Task: estimate the transition-state theory on r2SCAN+rVV10 result for the reaction Si-CH3 + HF → Si-F + CH4 of one molecule with one Si-CH3 bond in a-SiCN:H (39 at.% H, Si₃₆N₂₂C₂₈H₅₄) (attack on Si bonded to 2 N and 2 C, cleaving one 1.85 Å bond to C that carries 3 H and 1 Si, at 108°, 110° and 114° to that bond, site chosen for low product energy) (remark: not checked against measurements; the glass is a bond-switching model; the highest of 2 saddles; no tunnelling or back reaction).
Answer: log10 of the prefactor in s⁻¹ (including the zero-point term, 900 °C) 12.6